With LDA, we obtain for the Al_In (q = 0) defect in InGa₂AlAs₄ (Pmm2) (pure-element reservoirs, 32-atom supercell) (remark: doubtful: it includes the strain energy of another functional's geometry) a formation energy E_f of -0.53 eV.
With HSE06, we obtain for a neutral Sb vacancy (site 2 of 5) in In5AlPSb5 (P1) (36-atom cell) a computed occupied-unoccupied gap of 0.000 eV.
With HSE06, we obtain for the (112̄0) RhPd₂In₆ surface (P3̄m1) (t_film = 8.9 Å) (remark: doubtful) a D(E) averaged from about 0.2 eV below to about 0.2 eV above E_F of 0.417 states/eV per atom.
Calculations on Mn₂IrCo₂PdGa₂ (P4̄m2) with r2SCAN yield a mean atomic volume of 13.1 Å³ per atom.
Calculations on the (10-11) surface of MgCoO3 (R-3) (8.1 Å film) with WC (remark: doubtful: it includes the strain energy of another functional's geometry) yield a surface energy σ of 1.96 J m⁻².
Calculations on a 2D slab of Hf₃S₄Te₂ (C2/m) (1L nanosheet) with rVV10 yield a cleavage energy E_cl of 0.32 J m⁻².
Calculations on the Se_Sb (q = 0) defect (next to 1 S) in Sb₆S₂Se₂Te₅ (P1̄) (pure-element reservoirs, 30-atom supercell) with BEEF-vdW (remark: doubtful: it includes the strain energy of another functional's geometry) yield a formation energy E_f of 0.99 eV.
Calculations on CoCu6Al (R-3m) with TASK yield a D(E) averaged from about 0.4 eV below to about 0.4 eV above E_F of 0.364 states/eV per atom, a spin polarisation near the Fermi level of -26.78 % and a highest spin magnetic moment among all atomic sites of 2.009 μB.
With HSE06, we obtain for Gd substituting for W in W (Im-3m) (1 in 32) (remark: doubtful) a D(E) averaged from about 0.4 eV below to about 0.4 eV above E_F of 0.288 states/eV per atom.
With HSE06, we obtain for a (101) film of ZrTiAg (about 10 Å thick, with Zn for the outermost Ag) a net magnetization of 0.15 Bohr magnetons per atom.
With r2SCAN, we obtain for the Ni_Al defect in Ag₇Al (P4/mmm) (1-in-4 replacement) a D(E) averaged from about 0.4 eV below to about 0.4 eV above E_F of 0.336 states/eV per atom.
Calculations on Pt2Co3NiCu2Ru8 (I4mm) with SevenNet-l3i5 (machine-learned potential) yield a formation enthalpy of 0.18 eV atom⁻¹.
With SCAN+rVV10, we obtain for the Te_Se defect in nickel selenate (NiSeO₄) (Cmcm) (1-in-6 replacement) a net spin magnetization integrated over the cell of 12 μB and a highest spin magnetic moment among all atomic sites of 1.708 μB.
With TM, we obtain for the (010) Pd₄Te surface (Fdd2) (t_film = 9.9 Å) (remark: doubtful: it includes the strain energy of another functional's geometry) a surface energy σ of 1.58 J m⁻².
With HSE06, we obtain for ordered InTe₀.₇₅S₀.₂₅ (Pm) (remark: doubtful: it includes the strain energy of another functional's geometry) a formation enthalpy of -0.38 eV atom⁻¹.
Calculations on PrZnSbO (P4/nmm) with PBEsol+SOC yield a net magnetization of 0.50 Bohr magnetons per atom.
Calculations on Zn5IrPd10 (Immm) with r2SCAN yield a Zn–neighbour distance averaged over the 12 closest atoms of 2.743 Å.
Calculations on the (101) Ca₄PdAg surface (P4/mcc) (t_film = 9.5 Å) with LDA yield a D(E) averaged from about 0.2 eV below to about 0.2 eV above E_F of 0.680 states/eV per atom.
Calculations on Mn₄Co₃Ni (P4/mmm) with PBEsol yield a lowest zone-center optical phonon frequency (negative if imaginary) of 111.9 cm^-1.
With GAM, we obtain for Te substituting for Si in β-Y2Si2O7 (C2/m) (1 in 6) a computed maximum gap around the Fermi energy of 3.551 eV and a computed occupied-unoccupied gap of 3.551 eV.
With HSE06, we obtain for Ti₂NbC₂N (I4mm) a D(E) averaged from about 0.4 eV below to about 0.4 eV above E_F of 0.266 states/eV per atom.
Calculations on the (100) Pb₂Cd₂SnSe₅ surface (R3̄m) (t_film = 10.7 Å) with HSEsol yield a computed minimum direct band gap of 0.687 eV.
Calculations on the (112̄0) Cd₂HgSSe₂ surface (P3m1) (t_film = 10.6 Å) with HISS (remark: doubtful: it includes the strain energy of another functional's geometry) yield a surface energy σ of 0.32 J m⁻².
With HSE06, we obtain for Al substituting for Sn (site 1 of 2) in HfSn2Pt2S10 (P3m1) (1 in 6) (remark: doubtful: it includes the strain energy of another functional's geometry) a substitution energy of -0.41 eV.